DFT results

| formula | symmetry | theory | total magnetic moment per atom [Bohr magnetons per atom] |
|---|---|---|---|
| CdIn2SnAs4 | I-42m, No. 121 | HSE06+D3 | 0.00 |
| FeAlTiO5 | Cm, No. 8 | r2SCAN+U | 0.00 |
| Mg2ScSbO6 | R3, No. 146 | r2SCAN+rVV10 | 0.00 |
| HfPtZn | Pnma, No. 62 | r²SCAN | 0.00 |